Compound  System  Method  Remark  Result
β-Ga2O3 film (C2/m phase, (100) orientation, free-standing, 6 cation layers)  12.2 × 3.0 × 5.8 Å indexing cell, p(2×1), bare, 2 Zn_Ga with 1 V_O per 35 Å² cell, dopants away from both surfaces in the middle layers  one-shot HSE06 on r2SCAN+rVV10 orbitals and geometries  not checked against measurements  solution energy (taking up wurtzite ZnO and giving off β-Ga2O3) 0.821 eV per Zn
isolated TiO2(101) slab of 6 cation layers cleaved from bulk anatase (I41/amd)  2×1 cell, bare, 1 Zn on Ti sites and 1 O vacancy per 39 Å² cell, dopants in the middle layers  r2SCAN on r2SCAN+rVV10 geometries  not checked against measurements  solution energy (taking up wurtzite ZnO and giving off rutile TiO2) 1.787 eV per Zn; magnitude of the dopant-induced change in the vacuum potential step across the slab 0.08 eV
free-standing SnO2(110) thin film (rutile, P42/mnm, 6 cation layers)  bare 2×1 supercell of 43 Å² with 1 Zn substituting for Sn and 1 O vacancy, dopants in cation layer 2 from the surface  r2SCAN on r2SCAN+rVV10 geometries  not checked against measurements  solution energy (taking up wurtzite ZnO and giving off rutile SnO2) 2.188 eV per Zn; ΔE_vac(doped) − ΔE_vac(undoped) with ΔE_vac taken as dopant-side face minus far face -0.07 eV
isolated slab with 6 metal-atom layers built from bulk P42/nmc ZrO2 in the (101) orientation  bare slab with 1 Zn replacing surface-layer Zr and 1 oxygen vacancy per 45 Å² in-plane cell, indices in the 3.6 × 3.6 × 5.2 Å basis  r2SCAN+rVV10  not checked against measurements; the doped film is only metastable  energy of solution with wurtzite ZnO as reactant and monoclinic ZrO2 as product 0.440 eV per Zn; ΔE_vac(doped) − ΔE_vac(undoped) with ΔE_vac taken as dopant-side face minus far face 0.00 eV